Calculated properties

Compound; System; Method; Gauche defect count of the molecular tails [per cell]; avg. no. of bonds to substrate [per molecule]; Mean bond length between adsorbate O and surface Mo [angstrom]
bare Mo(110); ordered monolayer of the sulfonic acid C10H5F17O3S (R-SO3H → RSO3* + ½ H2, R = 1H,1H,2H,2H-perfluorodecyl), 2.38 molecules per nm², 1 per cell; rev-vdW-DF2; 0; 3; 2.25